First-principles data

At the r²SCAN level, the Lu$_\text{Mo}$ defect in Cr3Si-type Mo$_3$Sn (1 of 24 replaced) shows a mean density of states in a window of roughly ±0.4 eV centred on E$_F$ of 0.534 states/eV per atom. According to r²SCAN-L, the (0001) surface of Mg$_3$YZn$_3$ [P6$_3$/m] (6.8-Å-thick slab) (remark: doubtful: it includes the strain energy of another functional's geometry) has a surface energy γ of 0.9 J/m^2. According to GGA-PBEsol, the Fe$_\text{Mn}$ defect in a sheet of manganese disulfide (8.33% Fe-doped) has a WF of 5.7 eV. According to GGA-PBEsol, CaPdIn4 [Cmcm] has a mean density of states in a window of roughly ±0.4 eV centred on E$_F$ of 0.362 states/eV per atom. According to GGA-PBEsol, the (10$\bar{1}$0) surface of Sc$_3$Zn$_4$Si$_2$ [P$\bar{6}$2m] (11.1-Å-thick slab) has a WF of 3.4 eV. At the r²SCAN level, the neutral Ca$_\text{La}$ defect in CaLaY$_2$Ru [P4/mmm] (30 atoms per supercell, pure elements as reference) shows a ΔE$_f$ of 0.1 eV. According to rev-vdW-DF2, the (001) surface of CuPSe [Pnma] (10.7-Å-thick slab) has a WF of 5.2 eV. At the SevenNet-l3i5 (machine-learned potential) level, Pd$_8$TeS [P$\bar{4}$] shows a mean atomic volume of 16 Å^3/atom. According to r²SCAN, the Hf$_\text{Au}$ defect in L12 AuCu$_3$ [Pm$\bar{3}$m] (1 of 8 replaced) has a substitutional energy of 0.2 eV. At the r²SCAN level, Bi substituting for Zn in stannite Cu2ZnGeS4 [I-42m] (1 in 4) shows a substitutional energy of 3.3 eV. At the r²SCAN level, a neutral Nb vacancy (site 3 of 5) in Nb14WZn [P4/mmm] (32-atom cell) shows a mean density of states in a window of roughly ±0.4 eV centred on E$_F$ of 0.999 states/eV per atom. According to GGA-PBEsol, Ta$_4$Co$_3$Ru$_5$Al$_4$ [P$\bar{4}$3m] has a mean atomic volume of 14 Å^3/atom. At the GGA-PBEsol level, the (110) surface of TiNb$_2$Mn$_3$ [P4/mmm] (8.5-Å-thick slab) shows a WF of 4.6 eV. At the r²SCAN level, the (101) surface of Mn$_2$FeB$_2$ [P4/mbm] (5.1-Å-thick slab) shows a mean density of states in a window of roughly ±0.2 eV centred on E$_F$ of 0.588 states/eV per atom, a spin polarisation of the electronic states near the Fermi level of 0.17 % and a highest spin magnetic moment among all atomic sites of 3.537 μ_B. According to HSE, a neutral Ti vacancy (site 2 of 4) in Ti9VSi6 [P312] (32-atom cell) has a mean density of states in a window of roughly ±0.4 eV centred on E$_F$ of 0.408 states/eV per atom. According to SevenNet-l3i5 (machine-learned potential), the Li$_\text{Zn}$ defect (site 2 of 5) in CaYZn$_{10}$ [Pmmm] (1 of 20 replaced) has a substitutional energy of -0.1 eV. At the r²SCAN+D3(BJ)-ATM level, the neutral V$_\text{Ti}$ defect (next to 3 C and 2 N) in Ti$_8$C$_3$N$_4$ [C2/m] (30 atoms per supercell, pure elements as reference) shows a ΔE$_f$ of 5.6 eV. At the SevenNet-l3i5 (machine-learned potential) level, Co$_5$Pd [P4/mmm] shows a mean atomic volume of 12 Å^3/atom. At the r²SCAN level, the (100) surface of D022-TiNi$_3$ (3.5-Å-thick slab) shows a surface energy γ of 2.6 J/m^2. According to r²SCAN, the (10$\bar{1}$0) surface of Sc$_4$Rh$_2$NiGa [R$\bar{3}$m] (3.9-Å-thick slab) has a surface energy γ of 1.6 J/m^2. At the r²SCAN level, Ga$_6$As$_5$Sb [P3m1] shows a unit cell dimension a of 4.062 Å and a c-axis lattice parameter of 19.92 Å. At the r²SCAN+SOC level, the (010) surface of In$_3$NAsSb [Cm] (8.2-Å-thick slab) shows an EA of 4.2 eV. At the PET-OMAD-S (machine-learned potential) level, Ca3Pd2Ga3Ge [P-62m] (remark: without LO-TO splitting) shows a maximum zone-center phonon frequency (no LO-TO splitting) of 221 1/cm. At the AM05 level, Sr2AuAsO6 [C2/m] (remark: doubtful: it includes the strain energy of another functional's geometry) shows a formation energy per atom of -1.7 eV per atom. At the HSE level, Hf$_3$Cu$_4$SiGe [P$\bar{6}$] (remark: doubtful: it includes the strain energy of another functional's geometry) shows a ΔH$_{mix}$ relative to Hf$_3$Cu$_4$Si$_2$ (P$\bar{6}$2m) and Hf$_3$Cu$_4$Ge$_2$ (P$\bar{6}$2m) of -0.945 meV atom⁻¹. According to r²SCAN+rVV10, the Pb$_\text{As}$ defect in ThCr2Si2-type SrRh$_2$As$_2$ (1 of 10 replaced) has a substitutional energy of 1.2 eV. At the r²SCAN+rVV10 level, Nb$_4$NiP [P4/mcc] shows a mean density of states in a window of roughly ±0.4 eV centred on E$_F$ of 0.781 states/eV per atom. According to GGA-PBEsol, the (001) surface of Ni$_8$Ga$_2$Sb [C2/m] (10.9-Å-thick slab) has a WF of 4.6 eV. According to PET-OMat-S (machine-learned potential), Sn$_5$Si [Cmc2$_1$] has a formation energy per atom of 0.1 eV per atom. At the r²SCAN+D4+SOC level, the (11$\bar{2}$0) surface of Rb$_2$K$_2$BeAs$_2$ [R$\bar{3}$m] (11.4-Å-thick slab) (remark: doubtful: it includes the strain energy of another functional's geometry) shows a surface energy γ of 0.3 J/m^2. At the r²SCAN level, Ti substituting for V (13-fold site) in a sheet of V3S2 (6.67% Ti) (remark: doubtful) shows a WF of 4.3 eV. At the r²SCAN level, Ba$_4$TeI$_4$ [C2/m] shows a mean density of states in a window of roughly ±0.2 eV centred on E$_F$ of 0.435 states/eV per atom, a polycrystalline shear modulus in the Voigt-Reuss-Hill approximation of 8.29 GPa, a Hill-averaged Young's modulus of 20.96 GPa, a VRH Poisson's ratio of 0.264, a longitudinal sound speed in the polycrystalline material of 2.354 km s⁻¹ and a v$_t$ (polycrystal) of 1.333 km s⁻¹.